Calculated properties

## clean RuAl(110) surface with an adsorbed Ag_2 cluster, lowest in energy among the heaped or upright isomers
PBEsol results
shortest Ag-Ag distance in the cluster: 2.56 Å
shortest distance to a surface Ru atom: 2.64 Å
net Bader charge of the cluster: -0.19 e
sum of the Hirshfeld spin moments of the cluster atoms: 0.0 μ_B
energy to detach the cluster from the support with its shape held frozen (positive if bound): 2.06 eV

## Ag_4/β-Si₃N₄(10-10) with surface NH₂ and NH densities of 4.5 and 4.5 nm⁻², respectively, lowest in energy among the heaped or upright isomers
r2SCAN+rVV10 results
shortest Ag-Ag distance in the cluster: 2.55 Å
shortest distance to a surface N atom: 2.31 Å
net Bader charge of the cluster: -0.14 e
sum of the Hirshfeld spin moments of the cluster atoms: 0.0 μ_B
energy to detach the cluster from the support with its shape held frozen (positive if bound): 3.07 eV